Computed values

chalcopyrite CuAlTe2, Li-for-Cu substitution (Li(Cu)), substituted fraction x = 1/8 by PET-OMat-S (machine-learned potential) -> substitution energy -1.45 eV
M'-LuTaO4 [P2/c], Au substituting for Ta, 1 in 4 by r2SCAN -> substitution energy 12.38 eV
CaIrO3-type MgSiO3, Ru-for-Mg substitution (Ru(Mg)), substituted fraction x = 1/12 by SevenNet-0+D3(BJ) (machine-learned potential) (remark: doubtful) -> substitution energy 5.78 eV
tetragonal TiMoCu [No. 129], Ta-for-Ti substitution (Ta(Ti)), substituted fraction x = 1/8 by r²SCAN-L (remark: doubtful: it includes the strain energy of another functional's geometry) -> substitution energy 0.45 eV
rhombohedral GaS [No. 166], Co-for-S substitution (Co(S)), substituted fraction x = 1/14 by r2SCAN (remark: doubtful: it includes the strain energy of another functional's geometry) -> substitution energy 4.61 eV
half-Heusler LiAlSi, Sb-for-Si substitution (Sb(Si)), substituted fraction x = 1/16 by r2SCAN -> substitution energy 0.35 eV
Mg2Mo3O8 [P63mc], Sn substituting for Mg (6-fold site), 1 in 4 by r2SCAN (remark: doubtful: a label or description may not fit the structure that was computed) -> substitution energy 3.76 eV
tetragonal YSc3Cu4 [No. 123], Nb-for-Sc substitution (Nb(Sc)) (site 3 of 3), substituted fraction x = 1/12 by PBEsol -> substitution energy 1.17 eV
trigonal Sn4PtS10 [No. 164], Sb-for-S substitution (Sb(S)) (site 3 of 5), substituted fraction x = 1/30 by MACE-MPA-0+D3(BJ) (machine-learned potential) -> substitution energy 1.76 eV
pyrochlore Ca2Nb2O7, K-for-Nb substitution (K(Nb)), substituted fraction x = 1/8 by r2SCAN -> substitution energy 12.84 eV
tetragonal V2Ru3 [No. 139], Zr-for-vanadium substitution (Zr(V)), substituted fraction x = 1/10 by LDA (remark: doubtful: it includes the strain energy of another functional's geometry) -> substitution energy 0.15 eV
Sc2RuAgC [P4/mmm], N substituting for C, 1 in 6 by PBEsol -> substitution energy -2.05 eV
Y2GaSnGe [P21/m], Al substituting for Ga, 1 in 6 by PBEsol -> substitution energy 0.42 eV
orthorhombic Y2Rh3PdGa4 [No. 21], La-for-Y substitution (La(Y)), substituted fraction x = 1/6 by HSE06 (remark: doubtful: it includes the strain energy of another functional's geometry) -> substitution energy -0.04 eV
Na4MoN2O2 [P-1], F substituting for O (4-fold site), 1 in 8 by r2SCAN -> substitution energy 0.32 eV
LaSc2In3 [P4/mmm], Mn substituting for Sc, 1 in 8 by r2SCAN (remark: doubtful) -> substitution energy 0.95 eV